{"compound": "Sr2In3", "space_group": "Fdd2", "method": "r²SCAN", "magnetic moment [μ_B/atom]": 0.0}
{"compound": "Tm2C2Te", "space_group": "C2/c", "method": "r2SCAN+rVV10", "remark": "without scattering by electrons; metallic, and in good metals electrons carry most of the heat; the lattice part leaves out scattering by electrons, so may be too high", "lattice contribution to the thermal conductivity along a at room temperature (Boltzmann transport, r2SCAN functional) [W/m·K]": 2.88, "lattice thermal conductivity along the b axis at room temperature (BTE, r2SCAN) [W/m·K]": 2.15, "κL along c at room temperature (r2SCAN-BTE) [W/m·K]": 2.50, "directionally averaged lattice thermal conductivity κl at room temperature for a monoisotopic composition (Peierls–Boltzmann equation, r2SCAN) [W/m·K]": 2.59, "largest eigenvalue of κ_lat (r2SCAN, phonon BTE, T = 300 K) [W/m·K]": 3.15}
{"compound": "Ti4MoRe5", "space_group": "P4/mmm", "system": "(201) surface", "method": "r²SCAN", "γ_surf [J/m^2]": 3.4}
{"compound": "AlGaO3", "space_group": "Pna21", "method": "r2SCAN+rVV10, an upper bound", "polar well depth [meV/atom]": 89.3, "ferroelectric switching barrier [meV/atom]": 193.2}
{"compound": "aluminium monosulfide (AlS)", "space_group": "R-3m", "method": "a calculation of effective masses (r2SCAN on HSE06+D3's structure, without spin-orbit coupling)", "energy separation between the CBM and the opposite-spin conduction band edge [eV]": 0.00, "energy of the next band above the CBM at the same k-point, relative to the CBM [eV]": 1.53, "minimum energy spacing between the highest and second-highest valence bands near the band edge [eV]": 1.79, "lowest hole effective mass in any crystal direction [m0]": 0.24, "hole effective mass in the heaviest direction [m0]": 4.70, "absolute VBM offset between spin channels [eV]": 0.00}
{"compound": "Ga2AgNaO4(101) slab", "space_group": "I-4", "method": "r²SCAN", "γ_surf [J/m^2]": 1.1}
{"compound": "Ni7Ca2P4", "space_group": "Pmn21", "method": "r²SCAN", "width of the hyperbolic energy window [eV]": 0.00, "C* (CIE L*C*h)": 11, "CIELAB lightness": 76, "a* (redness/greenness)": 0.00, "color coordinate b*": 11, "smallest eigenvalue of the plasma frequency tensor [eV]": 1.34}
{"compound": "1:2 ordered perovskite barium cobalt tantalate", "method": "Boltzmann equation in r2SCAN+U", "remark": "without scattering by spins", "κL,max/κL,min at room temperature from the r²SCAN+U phonon BTE": 1.21, "r2SCAN+U phonon thermal conductivity at room temperature in the direction of poorest heat conduction [W/m·K]": 4.86, "r2SCAN+U BTE lattice thermal conductivity κ_lat at room temperature, averaged over x, y and z [W/m·K]": 5.54}
{"compound": "SnCdCu2SeS3", "space_group": "Cm", "method": "HSE06", "V/N [Å^3/atom]": 22}
{"compound": "Cs2Te3(111) slab", "space_group": "Cmc21", "method": "r2SCAN+rVV10", "γ_surf [J/m^2]": 0.2}
{"compound": "413 MAX phase Ti4AlN3", "system": "double counting: following, bands: r2scan, kelvin: 600, wavelength: 5000", "method": "r2SCAN+DMFT at 600 K with no U on the anions", "Eg from paramagnetic DMFT optics [eV]": 0.0, "reflectance at a wavelength of 5000 nm from dynamical mean-field theory [%]": 75, "absorption coefficient at a wavelength of 5000 nm from dynamical mean-field theory [per μm]": 17.4, "conductivity spectral weight from 0 to 0.5 eV in DMFT, normalised to its band-theory value [%]": 106, "α_sol (flat surface, DMFT) [%]": 39.6, "T_vis of a 10 nm metal film from DMFT [%]": 27, "expt.": "Ti4AlN3 (P63/mmc): band gap 0 eV (a metal, no gap)"}
{"compound": "RePO5(110) slab", "space_group": "C2/c", "method": "r²SCAN", "γ_surf [J/m^2]": 0.8}
{"compound": "ordered Mg0.8Cd0.2Se", "space_group": "Cmc21", "method": "a switching path (energies and Berry phases in r2SCAN+rVV10)", "ideal switching field [MV/cm]": 22.5}
{"compound": "GaBa3N3", "space_group": "P63/m", "method": "r²SCAN", "lattice contribution to the thermal conductivity along a at room temperature (Boltzmann transport, r2SCAN functional) [W/m·K]": 1.86, "lattice thermal conductivity along the b axis at room temperature (BTE, r2SCAN) [W/m·K]": 1.86, "κL along c at room temperature (r2SCAN-BTE) [W/m·K]": 3.33, "thermal-conductivity-weighted median phonon mean free path at room temperature from r2SCAN BTE calculations [nm]": 23.1, "directionally averaged lattice thermal conductivity κl at room temperature for a monoisotopic composition (Peierls–Boltzmann equation, r2SCAN) [W/m·K]": 2.36, "Γ_4ph/Γ_total of heat-carrying phonons at room temperature (r2SCAN, BTE) [%]": 9.8}
{"compound": "eta2-AlCu(31-2) slab", "method": "r²SCAN", "γ_surf [J/m^2]": 1.4}
{"compound": "TiLi8O6", "space_group": "P63cm", "method": "r²SCAN", "crystal density [g/cm³]": 2.34, "energy relative to the most stable decomposition products [meV/atom]": 9, "E_coh per atom [eV per atom]": 4.63}
{"compound": "ordered Mg0.5Zn0.5Te", "space_group": "I-42d", "method": "r2SCAN+rVV10", "bulk modulus B [GPa]": 45}
{"compound": "Cu2GeTeS2", "space_group": "Imm2", "method": "r²SCAN", "formation energy [eV per atom]": -0.3}
{"compound": "AlGd3O6", "space_group": "Cmc21", "method": "r2SCAN+rVV10, for one domain at 0 K", "magnitude of d33 along [001] [pC/N]": 1.0}
{"compound": "Aurivillius-phase calcium bismuth tantalate(111) slab", "space_group": "Cmc21", "method": "r2SCAN+rVV10", "γ_surf [J/m^2]": 1.2}
{"compound": "SnPd5Te2", "space_group": "Pbam", "method": "r²SCAN", "formation energy [eV per atom]": -0.3}
{"compound": "yttrium hafnate pyrochlore", "method": "Boltzmann equation in the hybrid HSE06", "average phonon linewidth as a percentage of frequency at room temperature from a BTE calculation at the HSE06 level [%]": 25.22}
{"compound": "BiSbTeSe2", "space_group": "R3m", "method": "r²SCAN", "V/N [Å^3/atom]": 31}
{"compound": "(C6H16O2N4)F2", "space_group": "P21/c", "system": "gap: G0W0", "method": "the Bethe-Salpeter equation (on r2SCAN's bands)", "BSE binding energy of the lowest singlet exciton [eV]": 3.177, "E(first bright exciton) − E(S1) [meV]": 1924, "E(first non-dark singlet) − E(S1) [meV]": 1924, "total oscillator strength of the lowest bright exciton [per nm³]": 0.33, "f_osc (first bright exciton, optimal polarization) [per nm³]": 1.0, "energy of the lowest singlet exciton relative to the lowest triplet [meV]": 452.3}
{"compound": "Bi2Ba4O", "space_group": "I4mm", "method": "r2SCAN+rVV10", "formation energy [eV per atom]": -1.7}
{"compound": "BaAsF", "space_group": "Cmcm", "method": "r2SCAN+rVV10", "V/N [Å^3/atom]": 24}
{"compound": "LiCoSbO4", "space_group": "Imma", "method": "r2SCAN+U+rVV10", "bulk modulus B [GPa]": 111}
{"compound": "TaMn3Ni12", "space_group": "P4/mmm", "system": "(001) surface", "method": "r²SCAN", "γ_surf [J/m^2]": 2.3}
{"compound": "ordered Mg0.5Cd0.5O(10-14) slab", "space_group": "R-3m", "method": "r²SCAN", "γ_surf [J/m^2]": 0.8}
{"compound": "AlCu2BSe4", "space_group": "I-4", "system": "gap: own, wavelength: 589, thickness: 500", "method": "r2SCAN with independent particles and r2SCANh's gap, at 589 nm", "index of refraction at λ = 589 nm (if hν is below the direct bandgap)": 2.88, "optical birefringence at λ = 589 nm (provided ħω is below the direct bandgap)": 0.008}
{"compound": "ZnCd2S3", "space_group": "Imm2", "method": "r²SCAN", "largest eigenvalue of κ_lat (r2SCAN, phonon BTE, T = 300 K) [W/m·K]": 11.01, "r2SCAN isotope effect P = (κ_pure − κ_nat)/κ_nat on the lattice thermal conductivity at room temperature [%]": 4.42}
{"compound": "SrMn2O9P2", "space_group": "C2", "method": "r2SCAN+U", "formation energy [eV per atom]": -2.6}